Computed values

Cs2K2Se (R-3m, no. 166) by DFT (r2SCAN) => bulk modulus 6 GPa
Zr2CI2 (P3m1, no. 156) by r2SCAN+D4 => bulk modulus 47 GPa
Fe8Co3Ni (P-3m1) by DFT (r2SCAN) => bulk modulus 192 GPa
Ti2O3 (Immm) by r2SCAN+U => bulk modulus 186 GPa; vs measured: Ti2O3 (R-3c): bulk modulus = 208 GPa